Relaxed structures from a DFT study of interstitial O near the interface of amorphous HfO2 on amorphous In3GaZn2O8

They can include metastable forms and reference structures, such as a clean host or a free molecule. Learned potentials proposed many of the starting structures, and made any amorphous part.

A periodic cell (Ga20Hf80In60O321Zn40, charge +1, net moment 1 μB), relaxed in HSE06:
521
Lattice="11 11 0 -11 11 0 0 0 26.6804" pbc="T T T"
In -9.243 9.246 0.225
O 4.379 5.803 0.335
In 1.72 9.236 0.257
O 4.353 16.768 0.322
O -5.937 11.02 0.517
O 5.022 11.031 0.518
O -7.514 8.279 0.718
O 3.494 8.299 0.713
Ga 0.834 4.063 0.757
Ga 0.84 15.082 0.751
In -1.378 1.787 0.923
O -0.473 5.396 0.913
In -1.361 12.823 0.944
O -0.466 16.417 0.919
O 0.417 7.784 1.109
Zn -5.877 12.871 1.094
Zn 5.16 12.87 1.14
O 0.371 18.832 1.137
Zn 6.799 7.136 1.305
O -3.958 5.318 1.422
Zn -4.087 7.398 1.412
O -3.966 16.173 1.411
O -3.563 9.672 1.468
O -2.217 18.287 1.47
O -2.132 7.359 1.554
O 7.063 9.811 1.571
In -1.377 9.402 1.781
In -1.136 20.352 1.784
O 0.637 2.576 1.914
O -10.191 10.229 1.91
O 0.709 10.216 1.887
In -9.024 11.965 1.914
In 1.917 11.95 1.906
O 0.618 13.591 1.912
O 1.951 5.068 1.965
In -6.117 9.521 1.956
In 4.776 9.546 1.994
O 1.942 16.082 1.963
In 3.659 6.528 2.111
In 3.666 17.532 2.094
In -2.088 5.288 2.334
Ga 0.738 6.462 2.395
Zn -3.757 11.388 2.357
O 9.231 11.351 2.421
O -7.382 13.175 2.439
O 3.583 13.153 2.437
In -2.094 16.271 2.356
Ga 0.737 17.474 2.408
O 7.768 9.258 2.529
O -1.747 11.413 2.481
O -4.529 13.253 2.528
Zn -5.069 15.081 2.511
Zn 5.94 15.191 2.474
O 6.467 13.363 2.603
O -1.782 3.22 2.726
O 5.394 7.626 2.736
O -5.612 7.627 2.751
Zn 7.271 11.591 2.811
O -1.804 14.213 2.765
O -7.829 10.431 2.934
O 3.088 10.432 2.955
Zn 3.026 3.823 3.273
O 2.119 7.377 3.253
Zn 3.024 14.824 3.258
O 2.127 18.377 3.25
O 4.608 5.045 3.453
O 4.587 16.063 3.459
O -5.209 10.687 3.572
O -0.529 17.033 3.647
O -0.509 5.991 3.65
In 1.502 9.259 3.701
O 5.704 10.716 3.655
In 1.609 20.275 3.729
O -0.751 9.099 3.878
Zn -6.743 11.862 3.863
Zn 4.152 11.883 3.9
O -0.679 20.097 3.908
In 0.028 3.342 3.997
Zn -3.192 13.443 3.979
In 0.015 14.32 4.008
Zn 7.888 13.688 4.056
O -3.125 5.597 4.227
O -3.122 16.633 4.227
O 0.658 1.279 4.32
O 0.659 12.267 4.326
In -1.064 11.111 4.533
In 9.949 11.112 4.518
In -5.261 6.603 4.667
In 5.745 6.571 4.674
In -1.772 7.388 4.668
O 1.848 15.007 4.743
In -1.785 18.407 4.694
O 1.853 3.999 4.757
O -3.725 8.092 4.86
O -2.991 11.674 4.945
O 8.001 11.725 4.854
O 7.247 8.046 5.043
In -4.366 9.927 5.349
In 6.568 9.891 5.39
O -7.533 12.303 5.512
O -1.253 3.652 5.591
O 3.439 12.322 5.57
O -1.203 14.68 5.627
O 3.805 6.907 5.676
O 1.814 9.294 5.749
O -3.935 14.091 5.673
O 7.042 14.131 5.735
O 3.807 17.919 5.677
O -9.142 9.326 5.775
Ga -2.923 15.658 5.846
Ga -2.95 4.711 5.895
In 2.594 5.252 6.235
In 2.587 16.261 6.221
O -6.256 9.701 6.35
In -9.476 12.085 6.264
In 1.498 12.088 6.286
O -4.687 5.565 6.367
O 4.7 9.697 6.389
O -4.705 16.486 6.354
Ga -7.65 8.47 6.549
Ga 3.309 8.458 6.533
O -0.38 11.008 6.543
O 10.624 11.012 6.527
O -1.122 7.907 6.553
O -1.095 18.914 6.562
Ga -6.748 11.4 6.928
In 7.608 12.44 6.936
Zn -5.499 14.59 6.889
Zn 5.483 14.594 6.919
Zn 0.291 9.15 6.994
Ga 4.229 11.399 6.974
In -3.386 12.429 6.953
Zn 0.309 20.161 6.987
O -3.56 10.364 7.218
O 7.458 10.387 7.19
O -5.44 12.573 7.405
O 5.556 12.568 7.412
O -2.193 16.306 7.439
O 3.822 4.252 7.507
O -2.168 5.302 7.46
O 0.995 5.484 7.474
O 3.827 15.292 7.513
O 1.005 16.5 7.48
In -0.442 3.942 7.651
In -0.439 14.96 7.664
O 0.838 2.229 7.912
O -8.272 11.274 7.921
O 2.698 11.259 7.949
O 0.829 13.236 7.93
Ga -1.857 18.034 7.943
Ga -1.863 7.038 7.955
O -1.929 2.305 8.052
O -1.933 13.307 8.068
Zn -4.681 6.074 8.193
Zn -4.641 17.05 8.168
O 2.771 8.088 8.254
O 2.811 19.098 8.269
In -0.727 11.565 8.582
In 10.285 11.567 8.569
O -3.473 7.549 8.746
O 7.528 7.553 8.728
O -4.672 15.081 8.815
O 6.323 15.091 8.818
O 0.446 9.75 8.875
O 0.469 20.758 8.869
Zn 1.45 6.691 8.979
Zn 1.462 17.704 8.982
In -3.979 9.656 9.101
In 7.035 9.658 9.083
O -0.597 7.009 9.296
O -0.596 18.009 9.289
Zn -5.58 12.322 9.427
Zn 5.433 12.33 9.441
Zn -8.879 12.926 9.361
Zn 2.111 12.912 9.373
In -8.397 9.777 9.542
In 4.299 4.461 9.554
In 2.569 9.755 9.553
O -5.987 10.389 9.579
O 5.042 10.394 9.558
In 4.29 15.46 9.572
O 9.03 10.038 9.73
O -3.712 12.254 9.729
O 7.302 12.266 9.723
In -2.985 3.361 9.751
O -0.976 4.224 9.787
O -5.75 6.418 9.846
O 5.258 6.416 9.825
O -1.981 10.036 9.751
In -2.987 14.355 9.753
O -0.977 15.229 9.788
O 3.974 13.445 9.885
O -7.022 13.45 9.89
O 2.645 5.648 10.249
Ga -0.519 8.79 10.275
O 2.642 16.648 10.256
Ga -0.505 19.791 10.262
O -0.583 1.193 10.517
O -0.588 12.19 10.527
O 1.314 8.036 10.724
O -8.694 11.443 10.745
O 1.316 19.029 10.719
Ga -1.212 5.891 10.782
O 2.302 11.432 10.756
Ga -1.21 16.895 10.779
In -4.01 7.044 11.002
In 6.992 7.045 10.983
In 3.763 7.169 11.135
In 3.752 18.177 11.144
O 1.641 2.958 11.185
O -3.003 5.259 11.166
O -4.368 9.06 11.167
O 6.648 9.062 11.159
O 1.641 13.954 11.19
O -3.001 16.263 11.165
O -1.847 7.651 11.33
In -2.491 11.581 11.262
In 8.518 11.58 11.254
O -1.844 18.655 11.32
O -7.439 9.145 11.543
O 3.579 9.139 11.514
Ga -5.846 10.122 11.545
Ga 5.166 10.122 11.524
In -0.396 3.021 11.58
In -0.399 14.022 11.582
O -2.489 2.702 11.771
Zn -10.253 11.377 11.848
O -2.493 13.703 11.771
Zn 0.742 11.375 11.859
In -7.447 12.913 11.924
In 3.552 12.907 11.924
O 4.037 4.064 12.105
In 2.023 4.775 12.11
O -0.217 9.68 12.097
O 4.039 15.062 12.1
In 2.021 15.773 12.113
O -0.214 20.682 12.085
O -0.135 5.224 12.169
O -5.583 11.879 12.223
O 5.419 11.877 12.21
O -0.136 16.222 12.168
O 5.396 6.743 12.542
O -5.61 6.745 12.55
In 1.301 8.311 12.797
In 1.304 19.318 12.792
Zn -2.96 4.202 12.908
Zn -2.962 15.209 12.906
O -2.953 10.693 13.031
O 8.053 10.698 13.025
In -1.896 8.791 13.087
In -1.895 19.791 13.077
O -0.176 1.512 13.158
O 2.59 6.591 13.168
O -0.179 12.515 13.162
O 2.587 17.59 13.17
Ga 4.968 5.091 13.271
Ga 4.965 16.09 13.271
O -8.384 12.007 13.567
O 2.618 12.007 13.569
O -5.803 9.855 13.674
O 5.199 9.857 13.666
O -4.616 15.09 13.801
O 6.384 15.093 13.8
O -0.318 7.483 13.866
O -0.316 18.486 13.859
O 1.23 3.932 13.955
Zn -5.138 8.047 13.983
Zn 5.864 8.049 13.973
O 1.23 14.933 13.955
O -3.281 7.733 14.1
O 7.722 7.74 14.099
Hf -4.644 11.414 14.212
Hf 6.359 11.413 14.207
Zn -7.632 10.367 14.333
Zn 3.373 10.366 14.331
O -1.812 4.598 14.421
Hf -0.035 5.574 14.375
O -1.812 15.598 14.417
Hf -0.035 16.578 14.373
Hf 1.19 2.031 14.686
O 2.229 8.767 14.654
Zn -1.211 11.738 14.706
Zn 9.788 11.736 14.699
Hf 1.191 13.032 14.686
O 2.226 19.767 14.655
O 4.314 5.301 15.006
O 4.314 16.3 15.007
O -5.792 12.926 15.099
O 5.212 12.927 15.095
Hf 3.133 6.997 15.344
Hf 3.13 17.997 15.345
O -10.507 10.957 15.397
O 0.494 10.957 15.396
O -2.926 11.457 15.391
O 8.075 11.452 15.389
Zn -2.712 6.718 15.574
Zn -2.714 17.719 15.571
O -0.558 2.446 15.663
O -6.112 7.978 15.678
O 4.891 7.979 15.669
O -0.555 13.447 15.665
O 1.483 5.918 15.821
Hf -5.181 14.898 15.773
Hf 5.822 14.9 15.773
O 1.481 16.917 15.819
O -5.136 10.766 16.187
O 5.864 10.767 16.182
O -8.538 13.377 16.234
O 2.466 13.379 16.231
O -0.993 5.951 16.257
O -7.88 10.717 16.293
O 3.123 10.718 16.289
O -0.995 16.954 16.253
Hf -1.746 3.867 16.438
O -4.046 5.449 16.39
O -3.519 13.811 16.39
O 7.484 13.81 16.39
Hf -1.747 14.867 16.434
O -4.05 16.451 16.387
Hf -9.629 9.742 16.677
Hf 1.374 9.742 16.674
Hf -6.659 12.212 16.846
Hf 4.343 12.215 16.842
O -3.359 7.94 17.069
O 7.642 7.941 17.066
Hf -5.188 8.937 17.203
Hf 5.814 8.937 17.196
O 2.491 7.831 17.269
Hf -3.217 11.923 17.316
Hf 7.787 11.922 17.315
O -6.339 14.397 17.345
O 4.665 14.398 17.343
O 2.485 18.83 17.267
O -0.2 8.295 17.383
O -0.203 19.296 17.386
O 0.143 4.12 17.6
Hf 0.648 6.422 17.642
O 0.143 15.121 17.596
Hf 0.647 17.421 17.641
O -1.531 10.691 17.669
O 9.473 10.693 17.674
Hf 2.021 3.32 17.911
Hf 2.021 14.322 17.908
O -1.75 2.087 18.246
O -2.361 4.662 18.222
O -1.749 13.086 18.237
O -2.363 15.662 18.216
Hf -1.956 8.815 18.344
O -5.059 12.274 18.323
O 5.944 12.276 18.322
Hf -3.919 17.024 18.349
Hf -1.959 19.815 18.342
Hf -3.916 6.027 18.353
O -5.689 7.394 18.435
O 5.311 7.396 18.431
O -6.504 9.898 18.533
O 4.499 9.9 18.527
O -3.779 10.029 18.526
O 7.222 10.03 18.516
O -9.712 10.677 18.481
O 1.293 10.68 18.475
O 2.188 5.189 18.714
O -7.636 12.892 18.681
O 3.365 12.895 18.678
O 2.186 16.189 18.713
O 0.9 2.143 19.129
O 0.9 13.145 19.123
Hf -0.514 0.576 19.231
Hf -0.51 11.573 19.222
O -5.018 15.811 19.335
O 5.983 15.816 19.336
Hf -0.942 3.686 19.431
Hf -7.375 8.151 19.392
Hf 3.623 8.156 19.384
Hf -5.759 13.997 19.441
Hf 5.24 14.003 19.442
Hf -0.943 14.683 19.425
O -0.303 5.888 19.509
O -2.644 7.194 19.5
O -0.306 16.886 19.505
O -2.647 18.192 19.494
O 1.514 7.732 19.755
O 1.512 18.73 19.756
O -0.975 9.495 20
Hf -5.1 10.701 20.034
Hf 5.899 10.712 20.021
O -0.992 20.494 20.013
Hf -8.501 11.68 20.087
Hf 2.501 11.686 20.087
O -4.174 13.436 20.506
O 6.826 13.45 20.508
Hf 1.541 5.792 20.634
Hf 1.536 16.788 20.634
O -1.164 1.955 20.707
O -2.274 4.511 20.733
O 3.636 6.577 20.663
O 2.727 9.725 20.742
O -6.483 12.041 20.727
O 4.518 12.047 20.726
O -1.167 12.947 20.693
O -2.28 15.504 20.724
O 3.63 17.572 20.666
O -8.28 9.72 20.751
O -5.927 9.033 20.912
O 5.086 9.046 20.912
O 0.496 4.004 21.036
O -10.36 11.196 21.004
O 0.643 11.198 21
O 0.484 15.002 21.035
Hf -1.683 6.35 21.134
Hf -1.687 17.343 21.124
Hf 0.718 9.087 21.189
O -6.699 14.693 21.152
O 4.301 14.699 21.152
Hf 0.715 20.081 21.19
O -3.677 10.637 21.391
O 7.344 10.661 21.359
O -8.692 12.929 21.718
O 2.301 12.939 21.712
O 0.123 6.987 21.889
O 0.112 17.986 21.882
Hf -3.504 14.483 21.982
Hf 7.488 14.501 21.985
Hf 0.329 2.162 22.069
O -2.943 7.607 22.101
Hf 0.316 13.152 22.068
O -2.951 18.611 22.084
Hf 4.399 5.491 22.22
Hf 4.399 16.498 22.23
O -4.582 5.223 22.387
O -4.586 16.203 22.386
O 2.272 5.639 22.539
O 2.261 16.638 22.539
Hf -7.098 9.143 22.595
Hf 3.92 9.151 22.592
Hf 8.24 9.526 22.611
Hf -6.84 13.151 22.648
Hf 4.148 13.16 22.647
Hf -2.775 9.519 22.659
O 1.984 8.568 22.823
O -0.757 9.403 22.796
O 1.962 19.567 22.834
O -0.757 20.409 22.798
O -2.129 5.36 23.079
O -6.782 11.036 23.119
O 4.184 11.05 23.117
O -2.142 16.362 23.066
O -2.112 2.623 23.28
O -6.209 7.381 23.285
O 4.836 7.378 23.277
O -4.796 13.358 23.252
O 6.191 13.379 23.252
O -2.084 13.609 23.25
O 4.049 4.056 23.643
O 4.043 15.06 23.64
O 0.593 0.68 23.726
O 0.61 11.686 23.718
O 0.423 3.25 23.819
Hf -3.714 6.584 23.801
Hf 1.364 6.875 23.814
O 0.434 14.255 23.812
Hf -3.74 17.583 23.769
Hf 1.353 17.863 23.819
O 7.298 8.67 24.231
O -2.364 10.909 24.236
O 8.61 10.894 24.236
O -3.694 8.641 24.267
O -7.795 12.824 24.546
Hf -1.269 15.212 24.524
Hf -1.276 4.223 24.556
Hf -3.441 12.687 24.646
O 3.213 12.849 24.567
Hf -0.47 10.257 24.681
Hf 7.537 12.728 24.652
Hf -0.485 21.263 24.685
O 3.786 9.214 24.848
O -0.042 5.913 24.907
O -7.263 9.213 24.863
O -4.846 11.188 24.925
O 6.131 11.202 24.892
O -0.068 16.91 24.906
O -5.224 5.808 25
O 5.775 5.81 25.012
O 2.842 6.337 25.048
O 2.809 17.318 25.055
O 0.604 8.512 25.234
Hf 1.182 1.908 25.256
Hf -6.853 11.128 25.253
Hf 4.122 11.14 25.267
Hf 1.17 12.918 25.253
O 0.553 19.517 25.257
O -2.947 14.498 25.449
O -2.591 17.272 25.448
O -2.951 3.503 25.499
O -2.558 6.233 25.481
Hf 3.85 4.365 25.6
Hf -6.498 7.392 25.579
Hf 4.518 7.413 25.585
Hf 3.866 15.325 25.61
Hf 7.307 9.919 25.948
Hf -3.69 9.9 26.074
O -0.129 0.562 26.201
O -0.403 3.111 26.216
O -1.684 9.158 26.214
O -0.152 11.59 26.184
O -0.401 14.143 26.209
O 2.164 3.532 26.266
Zn -4.237 4.686 26.308
O 2.172 14.515 26.286
Zn -4.262 15.605 26.273
O -1.735 20.203 26.316
Hf -0.955 7.118 26.352
O -5.754 14.177 26.383
O 5.286 14.176 26.412
Hf -1.007 18.093 26.357
O -8.598 11.309 26.5
O 2.371 11.29 26.493
O -4.949 8.312 26.553
O 6.125 8.325 26.565
O 7.956 11.922 26.572
O -3.036 11.97 26.607
